Simulation summary

1. CrVSbTe3 (space group Pmn21): r²SCAN+rVV10 density ρ 6.56 g/cc, atomisation energy per atom 3.54 eV per atom, N(E<sub>F</sub>) 0.076 per eV per atom
2. Ca<sub>4</sub>P<sub>2</sub>Se (space group Cc, no. 9): r²SCAN density ρ 2.96 g/cc, E<sub>compound</sub> − E<sub>competing</sub> phases -8 meV/atom, atomisation energy per atom 4.14 eV per atom
3. In7Si2 (space group R-3m): r²SCAN density ρ 5.91 g/cc, E<sub>compound</sub> − E<sub>competing</sub> phases 180 meV/atom, atomisation energy per atom 2.72 eV per atom, N(E<sub>F</sub>) 0.39 per eV per atom
4. CaSiAs<sub>2</sub>S<sub>6</sub> (space group P-1, no. 2), non-spin-polarized: r²SCAN density ρ 2.64 g/cc, atomisation energy per atom 3.76 eV per atom
5. BaU2O6 (space group Pbcn): r²SCAN+U density ρ 7.78 g/cc, E<sub>compound</sub> − E<sub>competing</sub> phases 56 meV/atom
6. CaCuNiTe<sub>3</sub> (space group P4/nmm, no. 129): r²SCAN density ρ 5.42 g/cc, E<sub>compound</sub> − E<sub>competing</sub> phases 172 meV/atom, atomisation energy per atom 3.49 eV per atom, N(E<sub>F</sub>) 0.53 per eV per atom
7. Ca3Cu8O11 (space group P2/m): r²SCAN+U+rVV10 density ρ 5.15 g/cc, E<sub>compound</sub> − E<sub>competing</sub> phases 68 meV/atom
8. SrAl<sub>3</sub>Ge<sub>2</sub> (space group P-3m1, no. 164): r²SCAN density ρ 4.15 g/cc, E<sub>compound</sub> − E<sub>competing</sub> phases 176 meV/atom, atomisation energy per atom 3.62 eV per atom, N(E<sub>F</sub>) 0.33 per eV per atom
9. Ir2O3 (space group Imma): r²SCAN density ρ 12.84 g/cc, E<sub>compound</sub> − E<sub>competing</sub> phases 391 meV/atom, atomisation energy per atom 5.02 eV per atom, N(E<sub>F</sub>) 0.46 per eV per atom
10. ScTiOsO6 (space group P312): r²SCAN+U density ρ 6.24 g/cc, E<sub>compound</sub> − E<sub>competing</sub> phases 24 meV/atom
11. K<sub>4</sub>Al<sub>14</sub>Sb<sub>9</sub> (space group R3, no. 146): r²SCAN density ρ 3.46 g/cc, E<sub>compound</sub> − E<sub>competing</sub> phases 111 meV/atom, atomisation energy per atom 3.05 eV per atom, N(E<sub>F</sub>) 0.26 per eV per atom
12. Al<sub>2</sub>RhO<sub>5</sub> (space group C2/c, no. 15): r²SCAN density ρ 5.36 g/cc, E<sub>compound</sub> − E<sub>competing</sub> phases 16 meV/atom, atomisation energy per atom 5.76 eV per atom, N(E<sub>F</sub>) 0.15 per eV per atom
13. Ca<sub>2</sub>Gd<sub>2</sub>O<sub>5</sub> (space group C2/m, no. 12): r²SCAN density ρ 6.14 g/cc, E<sub>compound</sub> − E<sub>competing</sub> phases 59 meV/atom, atomisation energy per atom 6.37 eV per atom
14. PtGaAl (space group P4/nmm, no. 129): r²SCAN density ρ 9.37 g/cc, E<sub>compound</sub> − E<sub>competing</sub> phases 2 meV/atom, atomisation energy per atom 4.84 eV per atom, N(E<sub>F</sub>) 0.35 per eV per atom
15. BiNbO<sub>3</sub> (space group P2<sub>1</sub>, no. 4): r²SCAN+rVV10 density ρ 7.03 g/cc, E<sub>compound</sub> − E<sub>competing</sub> phases 63 meV/atom, atomisation energy per atom 5.82 eV per atom
16. Ta<sub>2</sub>VO<sub>6</sub> (space group Pbcn, no. 60): r²SCAN density ρ 8.17 g/cc, E<sub>compound</sub> − E<sub>competing</sub> phases 16 meV/atom, atomisation energy per atom 7.14 eV per atom
17. NaFeO(SeO<sub>3</sub>) (space group Pbca, no. 61): r²SCAN+U+rVV10 density ρ 4.14 g/cc
18. PdGa<sub>2</sub>Se<sub>4</sub> (space group I-42d, no. 122): r²SCAN+rVV10 density ρ 5.08 g/cc, E<sub>compound</sub> − E<sub>competing</sub> phases 150 meV/atom, atomisation energy per atom 3.50 eV per atom, N(E<sub>F</sub>) 0.04 per eV per atom
19. La3Y2Si5 (space group P63/mmc): r²SCAN density ρ 4.34 g/cc, E<sub>compound</sub> − E<sub>competing</sub> phases 290 meV/atom, atomisation energy per atom 4.89 eV per atom, N(E<sub>F</sub>) 0.92 per eV per atom
20. Fe<sub>3</sub>IrCd (space group P4/mmm, no. 123): r²SCAN density ρ 11.22 g/cc, E<sub>compound</sub> − E<sub>competing</sub> phases 169 meV/atom, atomisation energy per atom 4.40 eV per atom, N(E<sub>F</sub>) 0.47 per eV per atom
21. BaSiBi (space group P-1, no. 2): r²SCAN density ρ 5.79 g/cc, E<sub>compound</sub> − E<sub>competing</sub> phases 190 meV/atom, atomisation energy per atom 3.53 eV per atom, N(E<sub>F</sub>) 0.25 per eV per atom
22. ZrVSbO<sub>7</sub> (space group P2<sub>1</sub>/c, no. 14): r²SCAN+rVV10 density ρ 4.25 g/cc, E<sub>compound</sub> − E<sub>competing</sub> phases 60 meV/atom, atomisation energy per atom 5.85 eV per atom
23. ErHfZnSi<sub>2</sub> (space group Pmmn, no. 59): r²SCAN density ρ 8.73 g/cc, E<sub>compound</sub> − E<sub>competing</sub> phases 84 meV/atom, N(E<sub>F</sub>) 0.28 per eV per atom
24. VO<sub>2</sub> (space group I4/m, no. 87): r²SCAN+U density ρ 4.05 g/cc; vs measured: VO2 (P21/c): density = 4.65 g/cm³ (specific gravity)
25. zinc-blende HgSe (space group F-43m): r²SCAN+rVV10 density ρ 8.00 g/cc, E<sub>compound</sub> − E<sub>competing</sub> phases 24 meV/atom, atomisation energy per atom 1.93 eV per atom, N(E<sub>F</sub>) 0.01 per eV per atom; vs measured: density = 8.25 g/cm³ (300 K), cohesive energy = 1.82 eV per atom (298 K)
26. MgNb<sub>2</sub>RuSe<sub>6</sub> (space group P2/m, no. 10): r²SCAN+rVV10 density ρ 6.58 g/cc, E<sub>compound</sub> − E<sub>competing</sub> phases 78 meV/atom, atomisation energy per atom 4.75 eV per atom, N(E<sub>F</sub>) 0.13 per eV per atom
27. Rb2NiSe3 (space group C2/m): r²SCAN density ρ 4.18 g/cc, E<sub>compound</sub> − E<sub>competing</sub> phases 38 meV/atom, atomisation energy per atom 3.14 eV per atom
28. Y<sub>2</sub>Ge<sub>3</sub>N<sub>6</sub> (space group Fdd2, no. 43): r²SCAN density ρ 5.24 g/cc, atomisation energy per atom 5.21 eV per atom
29. Sr<sub>4</sub>SnO<sub>5</sub> (space group Cm, no. 8): r²SCAN density ρ 5.30 g/cc, E<sub>compound</sub> − E<sub>competing</sub> phases 48 meV/atom, atomisation energy per atom 5.13 eV per atom
30. Ca<sub>3</sub>ScTiO<sub>6</sub> (space group R-3c, no. 167): r²SCAN density ρ 3.80 g/cc, E<sub>compound</sub> − E<sub>competing</sub> phases 55 meV/atom, atomisation energy per atom 6.24 eV per atom
31. BaAgCuTiSe<sub>4</sub> (space group I-4, no. 82): r²SCAN density ρ 5.35 g/cc, E<sub>compound</sub> − E<sub>competing</sub> phases 72 meV/atom, atomisation energy per atom 4.05 eV per atom
32. Zn<sub>2</sub>Ni<sub>2</sub>O<sub>3</sub>(O<sub>2</sub>) (space group R-3m, no. 166): r²SCAN+U density ρ 6.36 g/cc